Computed values

Pt2SSe2Te (space group P21); rVV10; conduction-band effective mass: 0.57 m_0
MgOsO4 (space group Cmmm); r2SCAN+D3(BJ); conduction-band effective mass: 4.01 m_0
Cs2NiBr5 (space group I4mm); vdW-DF-C09; conduction-band effective mass: 1.45 m_0
Cd5STe4 (space group Cm); PBEsol (remark: doubtful: the gap is so narrow that the bands may be inverted); conduction-band effective mass: 0.05 m_0
MgBiO3 (space group R-3); LDA; conduction-band effective mass: 0.73 m_0
Cs4CrSeS3 (space group Cm); r2SCAN (remark: doubtful); conduction-band effective mass: 2.44 m_0
TiP2S6 (space group R3); LDA; conduction-band effective mass: 1.67 m_0
K2HfH6 (space group P-62m); r2SCAN; conduction-band effective mass: 1.52 m_0
Na2Sc2Ti3SnO12 (space group R3); PBEsol; conduction-band effective mass: 2.13 m_0
CsBi2F7 (space group Cmmm); HISS; conduction-band effective mass: 0.59 m_0
CaPtH4 (space group Immm); PBEsol; conduction-band effective mass: 0.22 m_0
Mg3BeGe4P8 (space group C2); PBEsol; conduction-band effective mass: 0.29 m_0
ordered Cd0.5Hg0.25Zn0.25S (space group I-42m); PBEsol; conduction-band effective mass: 0.09 m_0
Ag2Cd3HgAl2S8 (space group Pm); HSE06; conduction-band effective mass: 0.21 m_0
Sn2HgO2Cl2 (space group C2/m); MS1; conduction-band effective mass: 0.72 m_0
NbCoTe2 (space group P3m1); r2SCAN+D3(BJ); conduction-band effective mass: 0.84 m_0
Cu2SiSSe2 (space group Cmc21); PBEsol; conduction-band effective mass: 0.13 m_0
Li3VO4 (space group P2/c); LAK; conduction-band effective mass: 3.30 m_0
Mg2VI6 (space group C2/m), sheet, 1 layer; HSE12; conduction-band effective mass: 0.53 m_0
Cd3Zn3S4Se2 (space group C2); r2SCAN+SOC; conduction-band effective mass: 0.15 m_0
La2SeF2Cl2 (space group R-3m); rVV10; conduction-band effective mass: 0.88 m_0
SbSeCl (space group R-3m); LDA; conduction-band effective mass: 0.24 m_0
ordered Sn0.5Ge0.5S0.75Se1.25 (space group Pm); r2SCAN+rVV10; conduction-band effective mass: 0.45 m_0
Ba3SrSe3Te (space group Immm); PBEsol (remark: doubtful); conduction-band effective mass: 0.37 m_0